First-principles data

compound	symmetry	system	theory	heat of solution of Pb [eV]	heat of solution of Pb at saturation [eV]	change of volume by one atom of Pb [Å³]
Ta5Ru6Rh	Immm	isolated Pb solute atom	r²SCAN	0.99	0.99	2.5
Zr4C3	C2/m	isolated Pb solute atom	r²SCAN	3.33	4.28	26.0
Zr2CN	R-3m	isolated Pb solute atom	r²SCAN	5.13	5.13	8.9
HfTiC	C2/m	isolated Pb solute atom	r²SCAN	3.35	4.00	6.2
Fe2CoSn	F-43m	isolated Pb solute atom	r²SCAN	1.30	1.30	3.8
Nb2V2C3	C2/m	dilute Pb solute	r²SCAN	5.73	5.73	6.1